Simulation summary

At the r2SCAN with HSE06's shift level, a-Ge15Sb23Te20Se42 (remark: a learned potential made the glass) shows a n at 1550 nm of 3.390.
According to r2SCAN with HSE06's shift, a-Ge7Sb32Se61 (remark: a learned potential made the glass) has a n at 1550 nm of 3.093.